Computed values

With r2SCAN+rVV10, we obtain for CaPb2Br2Cl4 (Cm) a highest zone-centre vibration of the computed cell of 245.5 cm⁻¹ and an energy of mixing from CaPb2Br6 and CaPb2Cl6 in the C2/m structure of 1.427 meV/atom.
With DFT (r2SCAN), we obtain for gallium(III) antimonide (Cmc2_1) a highest zone-centre vibration of the computed cell of 223.6 cm⁻¹.
With DFT (PBEsol), we obtain for InGa2Al2P3Sb2 (Cm) a highest zone-centre vibration of the computed cell of 404.1 cm⁻¹ and an energy of mixing from Ga3Al2P3Sb2 and In3Al2P3Sb2 in the Imm2 structure of 9.961 meV/atom.
Calculations on KGaTe2 (I4/mcm) with SevenNet-0 (machine-learned potential) yield a highest zone-centre vibration of the computed cell of 201.2 cm⁻¹.
With PET-OMat-S+D3(BJ) (machine-learned potential), we obtain for Ni2CuAgC8N8 (Amm2) a highest zone-centre vibration of the computed cell of 2284 cm⁻¹.
Calculations on MoPbO4 (P2_13) with hybrid DFT (HSE06) yield a highest zone-centre vibration of the computed cell of 965.9 cm⁻¹.
Calculations on Ba2SrMnReO8 (R3m) with PET-OMat-S (machine-learned potential) yield a highest zone-centre vibration of the computed cell of 885.6 cm⁻¹.
With PET-OMat-S (machine-learned potential), we obtain for rock-salt scandium monophosphide (Fm-3m) a highest zone-centre vibration of the computed cell of 309.8 cm⁻¹.